Formula  Space group  System  Functional  Remark  Result
MgLa2Cu3Zn4  P-4m2  neutral Cu-on-Zn antisite (site 1 of 3), 40-atom cell  DFT-PBEsol  -  DOS near EF (about ±0.4 eV) 0.687 states/eV per atom
Nb2Sn2S7Se  P3m1  neutral S vacancy (site 6 of 7), 36-atom cell  BEEF-vdW  -  DOS near EF (about ±0.4 eV) 0.327 states/eV per atom
YTi2Co2  I4/mmm  Fe dopant on a Co site, 1 in 10  DFT-HSE06  -  DOS near EF (about ±0.4 eV) 0.656 states/eV per atom
HfTiNbN3  P3m1  -  DFT-PBEsol  doubtful: the result may have an error that comes from the set-up or the analysis  DOS near EF (about ±0.4 eV) 0.401 states/eV per atom
Sc2Sn3Bi  I41/amd  Ge dopant on a Sn site (next to 2 Bi, 6 Sc and 4 Sn), 1 in 12  DFT-r2SCAN  -  DOS near EF (about ±0.4 eV) 0.430 states/eV per atom
Mg5Au6Ga  C2/m  -  LDA+SOC  doubtful  DOS near EF (about ±0.4 eV) 0.316 states/eV per atom
La2Rh3Ge  P63/mmc  -  vdW-DF2  -  DOS near EF (about ±0.4 eV) 0.680 states/eV per atom
YZnGa2  P4/mmm  neutral Ga-on-Zn antisite, 32-atom cell  DFT-r2SCAN  -  DOS near EF (about ±0.4 eV) 0.310 states/eV per atom
Au2Ag2Sn  C2/c  -  DFT-r2SCAN  -  DOS near EF (about ±0.4 eV) 0.270 states/eV per atom
Hf2RuSi2  C2/m  -  r2SCAN+SOC  -  DOS near EF (about ±0.4 eV) 0.437 states/eV per atom
FeCo2B  Pna21  -  DFT-r2SCAN  -  DOS near EF (about ±0.4 eV) 0.722 states/eV per atom; spin polarisation near the Fermi level -60.55 %; largest single-site spin moment (m_max) 2.560 μ_B; ΔH_mix relative to Fe3B (Pnma) and Co3B (Pnma) -0.740 meV/atom
AuIn  P21/m  -  DFT-PBEsol  -  DOS near EF (about ±0.4 eV) 0.285 states/eV per atom
Y4Ir2Pd  R-3m  -  DFT-PBEsol  -  DOS near EF (about ±0.4 eV) 0.520 states/eV per atom
copper(II) molybdate-III  P-1  Li dopant on a Mo site, 1 in 4  DFT-PBEsol  not the ground state  DOS near EF (about ±0.4 eV) 0.335 states/eV per atom; spin polarisation near the Fermi level -14.86 %; net μ_spin per cell 2.981 μ_B; largest single-site spin moment (m_max) 0.841 μ_B
FePd3  I4/mmm  Mo dopant on a Fe site, 1 in 8  DFT-PBEsol  -  DOS near EF (about ±0.4 eV) 0.887 states/eV per atom; spin polarisation near the Fermi level -27.94 %; net μ_spin per cell 26.91 μ_B; largest single-site spin moment (m_max) 3.275 μ_B
TaNb6MoC4  P3m1  -  SOGGA  -  DOS near EF (about ±0.4 eV) 0.457 states/eV per atom
TaRhNiZn  I-4m2  Ti substituting for Ta, 1 in 8  SOGGA  doubtful: the average over energy may be far from the value at the Fermi level itself, and can even change the other way  DOS near EF (about ±0.4 eV) 0.465 states/eV per atom
UReB3  P63/mmc  Zr dopant on a U site, 1 in 6  DFT-r2SCAN  -  DOS near EF (about ±0.4 eV) 0.504 states/eV per atom
Hf3Co2Au3  P-62m  -  optB88-vdW  -  DOS near EF (about ±0.4 eV) 0.643 states/eV per atom
Sr4PtPd5P6  Immm  neutral native P interstitial, 32-atom cell  HISS  -  DOS near EF (about ±0.4 eV) 0.195 states/eV per atom
BaMn2Al9  P6/mmm  -  optB86b-vdW  -  DOS near EF (about ±0.4 eV) 0.500 states/eV per atom; spin polarisation near the Fermi level -22.95 %; largest single-site spin moment (m_max) 1.353 μ_B
Zr2TiN2  C2/m  -  DFT-HSE06  -  DOS near EF (about ±0.4 eV) 0.308 states/eV per atom
Y3RhPd2Sn3  P31m  Cd dopant on a Sn site, 1 in 9  HSEsol  -  DOS near EF (about ±0.4 eV) 0.345 states/eV per atom
La2Rh4AgAs3  P-4m2  neutral Rh monovacancy (site 2 of 3), 30-atom cell  SCAN+rVV10  -  DOS near EF (about ±0.4 eV) 0.519 states/eV per atom
TaNb6C3N4  Cm  neutral interstitial B, 42-atom cell  DFT-HSE06  -  DOS near EF (about ±0.4 eV) 0.294 states/eV per atom
La5YAs6  C2/m  neutral As monovacancy (site 2 of 2), 36-atom cell  DFT-PBEsol  -  DOS near EF (about ±0.4 eV) 0.275 states/eV per atom
Ag3O2  R-3m  -  SCAN  -  DOS near EF (about ±0.4 eV) 0.534 states/eV per atom
Y3Pd2Si3  P21/m  neutral Si vacancy (4-fold site), 32-atom cell  DFT-r2SCAN  -  DOS near EF (about ±0.4 eV) 0.417 states/eV per atom
AuCu  Pmma  Ga dopant on an Au site, 1 in 16  SG4  -  DOS near EF (about ±0.4 eV) 0.301 states/eV per atom
SrIrSi  P4/nmm  neutral Sr monovacancy, 24-atom cell  DFT-HSE06  -  DOS near EF (about ±0.4 eV) 0.425 states/eV per atom
Cu2Al3  Fmmm  -  DFT-PBEsol  -  DOS near EF (about ±0.4 eV) 0.342 states/eV per atom
A15 Mo3Pt  Pm-3n  As substituting for Pt, 1 in 8  DFT-PBEsol  -  DOS near EF (about ±0.4 eV) 0.895 states/eV per atom